Calculated properties

Compound; Space group; Case; Method; Remark; Result
HfO2; Pca21; N on O's site next to Si on Hf's site, charge +3, at a 3-fold site of O, C1 symmetry, local vibrational mode: the 2nd highest of 2; PBEsol at r2SCAN's lattice; its lab check passed, but had no case like this; harmonic wavenumber 820 cm-1
Ru(0001), with a quarter layer of O in hcp hollows (2×2); -; "band of the umbrella of CH3 bonded to C (mixed with the scissor of CH2 bonded to C and two Ru; 2 modes per cell) at the reacting site after the step ZnEt2 → ZnEt* + Et*, 1.0 nm² cell"; r2SCAN+rVV10; "such values missed their lab check in r2SCAN+rVV10; the product may have lower forms"; harmonic wavenumber (intensity-weighted mean) 1395 cm-1
HfZrO4; Pc; Al on Hf's site next to C on O's site, polar orthorhombic phase, Hf and Zr in alternate (001) planes, charge +3, at a 3-fold site of O, C1 symmetry, local vibrational mode: the highest of 3; PBEsol at r2SCAN's lattice; its lab check passed, but had no case like this; harmonic wavenumber 1348 cm-1
SiO2(101) (α-cristobalite, 4.9 single silanols/nm²); -; "band of the rock of CH2 bonded to C and N (mixed with the rock of CH3 bonded to C; one mode per cell) at the reacting site before the step O-Hf(NEtMe)(OH)2* + H2O → O-Hf(OH)3* + HNEtMe (earlier: Hf(NEtMe)4 binds at O-H and loses NEtMe as HNEtMe, then H2O replaces the grafted group's NEtMe with OH, releasing HNEtMe (twice)), 1.6 nm² cell"; rev-vdW-DF2; such values missed their lab check in r2SCAN+rVV10; harmonic wavenumber 773 cm-1
otherwise H-terminated Si(001)-2×1; -; band of the O-H stretch of OH bonded to Si (one mode per cell) at the reacting site after the step H2O(g) → OH* + H* (at the two atoms of one dimer (bare Si and bare Ge)), 2.4 nm² cell; rev-vdW-DF2; the product may have lower forms; harmonic wavenumber 3673 cm-1
bare Ir(111) surface; -; "band of the skeletal bend at N bonded to two C and two Ir (mixed with the rock of CH3 bonded to N; the highest in wavenumber of 3 such; one mode per cell) at the reacting site after the step Ti(NMe2)4 → Ti(NMe2)3* + NMe2*, 1.0 nm² cell"; rev-vdW-DF2; "such values missed their lab check in r2SCAN+rVV10; the product may have lower forms"; harmonic wavenumber 522 cm-1
germanium (100)-(2×1) surface with one SH group and one hydrogen atom per dimer and the groups lined up on one side of the row; -; band of the antisymmetric N-C stretch of CH3 bonded to N (3 modes per cell) at the reacting site after the step S-H* + Hf(NMe2)4 → S-Hf(NMe2)3* + HNMe2, 1.3 nm² cell; rev-vdW-DF2; the product may have lower forms; harmonic wavenumber (intensity-weighted mean) 1152 cm-1
bare Mo(110) surface; -; band of the scissor of NH2 bonded to two Mo (one mode per cell) at the reacting site before the step NH2* → NH* + H* (earlier: NH2 is adsorbed alone), 1.1 nm² cell; rev-vdW-DF2; such values missed their lab check in r2SCAN+rVV10; harmonic wavenumber 1492 cm-1
4H-SiC; P63mc; Ga on Si's site next to Mg on Si's site, 4H polytype, charge 0, Cs symmetry, local vibrational mode: the 3rd highest of 3, mostly of atoms other than the defect's Mg, in a phonon gap; RPBE at r2SCAN's lattice; its lab check passed, but had no case like this; harmonic wavenumber 642 cm-1
InGaZnO4 (amorphous, surface OH: 6.9 nm⁻²); -; "band of the symmetric N-C stretch of CH2 bonded to C and N (mixed with the N-Si stretch of SiH2 bonded to N and O; rock of CH3 bonded to C; the lower in wavenumber of 2 such; one mode per cell) at the reacting site before the step O-H* + O-SiH2(NEt2)* → (O)2SiH2* + HNEt2 (earlier: SiH2(NEt2)2 binds at O-H and loses NEt2 as HNEt2), 1.2 nm² cell"; GGA-PBEsol; "such values missed their lab check in r2SCAN+rVV10; one small patch, and a learned potential made the glass"; harmonic wavenumber 645 cm-1
ZB InP; -; complex of a P antisite on the In site and a Se dopant on a P site, charge +1, C3v symmetry, local vibrational mode: the 2nd highest of 5; r²SCAN; may lie within the host's longitudinal optical band; "harmonic wavenumber 359 cm-1; harmonic wavenumber (64-site cell, one k-point) 362 cm-1"
amorphous Si3N4 with 4.3 NH2/nm² and 4.3 NH/nm²; -; band of the symmetric N-H stretch of NH2 bonded to Si (2 modes per cell) at the reacting site before the step N-H* + HfCl4 → N-HfCl3* + HCl, 1.2 nm² cell; r2SCAN+rVV10; "such values missed their lab check in r2SCAN+rVV10; one small patch, and a learned potential made the glass"; "harmonic wavenumber (intensity-weighted mean) 3486 cm-1; anharmonic wavenumber (Morse estimate) 3328 cm-1; harmonic wavenumber with D in place of H 2520 cm-1"